formula & space group & method & result \\
\hline
In2MoO6 & P42/mnm & r²SCAN+U+rVV10 & formation energy per atom -1.9 eV per atom \\
CaHf₄N₆ & C2/m & r²SCAN & elastic shear modulus 126 GPa; Young's modulus 309 GPa \\